Compound, Case, Method, Remark, Result
bare monoclinic HfO2(001), "surface Hf atom (bonded to 6 O; 0.8 Å below the adsorbate-free surface's top heavy atom) beside intact adsorbed RuCp2, coverage 0.95 per nm²", PBEsol ΔSCF on r2SCAN+rVV10 geometries, "its lab check passed, but had no case like this; the surface is metastable, as it has a lower form; its calibration, in a metal, may not carry over; a bond of the surface opens; less sure for a transition metal in a compound", "EB(Hf 4f7/2) (adsorbate-free surface E_vac = 0, calibrated to one experimental line) 21.52 eV"
short-circuited W(110)/Hf0.5Zr0.5O2(001)/W(110) capacitor with a polar Pca2_1 film, "8 cation planes thick, ordered alloy, bcc W strained to fit the film, abrupt single-domain model, polarization counted from cubic fluorite, with Mo in place of all the outermost cations and 1 O added for each outermost cation at its top interface", TASK on r2SCAN+rVV10 geometries, not checked against measurements; sensitive to spin, difference in electron barrier height averaged over both contacts (upward minus downward polarisation) -0.24 eV